tetragonal BaBiFS2 (P4/nmm) was studied in DFT-PBEsol, where its E_form equals -1.8 eV per atom. Within DFT-HSE06, Zr2ZnN (R-3m) (remark: doubtful: it includes the strain energy of another functional's geometry) is found to have an E_form of -1.1 eV per atom. Au2Pd3Sn2 (C2/m) was studied in PET-OMAD-S (machine-learned potential), where its E_form equals -0.4 eV per atom. Within mBEEF, trigonal C2Nb2TaV (P3m1) (remark: doubtful: it includes the strain energy of another functional's geometry) is found to have an E_form of -0.5 eV per atom. monoclinic CHf4N5Zr2 (C2/m) was studied in DFT-r2SCAN, where its E_form equals -1.8 eV per atom. Within WC, monoclinic AlBiO3 (C2/m) (remark: doubtful: it includes the strain energy of another functional's geometry) is found to have an E_form of -2.1 eV per atom. orthorhombic BiO8SbSc2 (Immm) was studied in DFT-r2SCAN, where its E_form equals -2.3 eV per atom. Within DFT-r2SCAN, Au8AgIn2 (Immm) is found to have an E_form of -0.1 eV per atom. triclinic zinc metatitanate (P-1) was studied in DFT (LDA), where its E_form equals -2.5 eV per atom. Experiment gives ZnTiO3 (R-3) a formation enthalpy of -309.1 kcal/mol (298 K). Within rVV10, As3SeS2Cl3 (R3) is found to have an E_form of -0.5 eV per atom. monoclinic O5SSr2 (C2) was studied in MS1, where its E_form equals -1.8 eV per atom. tetragonal Sb4Zr3 (I4/mmm) was studied in DFT (LDA) (remark: doubtful: it includes the strain energy of another functional's geometry), where its E_form equals -0.6 eV per atom.